{"compound": "In2BAlN4", "space_group": "Pm", "method": "PET-OMat-S (machine-learned potential)", "formation energy [eV per atom]": -0.20}
{"compound": "Re2S7SeSn2", "space_group": "Pm", "method": "GGA-PBE", "remark": "doubtful: it includes the strain energy of another functional's geometry", "formation energy [eV per atom]": -0.13}